Simulation summary

BaPtZn$_2$Ge (I4mm) / PET-OMat-S (machine-learned potential) (remark: without LO-TO splitting) / top zone-centre optical mode 173 cm⁻¹
CuAl$_2$Se$_3$I (Cm), at 2 GPa / GGA-PBEsol (remark: without LO-TO splitting) / top zone-centre optical mode 393 cm⁻¹
RuAl$_5$ (P2/m) / GGA-PBEsol (remark: without LO-TO splitting) / top zone-centre optical mode 389 cm⁻¹
Mg$_3$Sc$_2$Os (P4/mmm) / HSE06 hybrid DFT (remark: without LO-TO splitting) / top zone-centre optical mode 316 cm⁻¹